Calculated properties

At the RPBE level, Cu4ZnAl [#38] (slab: large) (remark: −1.17 eV on another face) shows an E_ads(H) − E_ads(CH3) (RPBE) of -0.82 eV.